{"compound": "the gas-phase dissociative electron attachment e⁻ + Ga(iPr) → Ga⁻ + iPr", "method": "B2GP-PLYP-D3(BJ)//ωB97X-D3(BJ)", "remark": "not checked against measurements; an atom's spin-orbit lowering may be too small", "thermochemical threshold energy at 0 K [eV]": 2.08}
{"compound": "dissociative ionisation of gas-phase C2H6 by electron impact, giving CH3⁺, neutral CH3 and 2 outgoing electrons", "system": "parent molecule: ethane", "method": "CCSD(T)//ωB97X-D3(BJ)", "thermochemical threshold energy at 0 K [eV]": 13.58}